Simulation summary

Compound, Space group, Case, Theory, Remark, Result
the gas-phase ion-pair formation e⁻ + TiCl3Br → TiCl2Br⁺ + Cl⁻ + e⁻, -, -, ωB97M-V//ωB97X-D3(BJ), not checked against measurements, thermochemical threshold energy at 0 K 9.12 eV
isolated neutral Sr–Sn atom pair, -, "lowest state identified, spin-unrestricted SCF", scalar-relativistic r2SCAN, -, expectation value of S² (1.3 Å apart) 0.00; expectation value of S² (1.4 Å apart) 0.00; expectation value of S² (1.5 Å apart) 0.00; expectation value of S² (1.6 Å apart) 0.00; expectation value of S² (1.8 Å apart) 0.00; expectation value of S² (2 Å apart) 0.00
monoclinic ZrO2, P21/c, "interstitial O, charge -1, spin 1/2, about C1 symmetry, nucleus: Zr with 8 O at 2.07 to 2.36 Å, 2.21 Å from the atom with the most spin", PBEsol on HSE06 geometries, this charge is never the stable one; the isotropic part is numerically unsure by about 3 MHz; the isotropic part lacks core polarization, isotropic ⁹¹Zr hyperfine coupling a 11.1 MHz
Hf₀.₅Zr₀.₅O₂ with the monoclinic P21/c structure and dual cation substitution by Mg (3.12%) and W (3.12%), -, "unstressed, disorder represented by a single Hf₁₅Zr₁₅MgWO₆₄ quasirandom cell", r2SCAN+rVV10, -, mean static permittivity (at fixed strain) 19.0; lowest principal static permittivity (at fixed strain) 15.5; middle principal static permittivity (at fixed strain) 20.0; highest principal static permittivity (at fixed strain) 21.6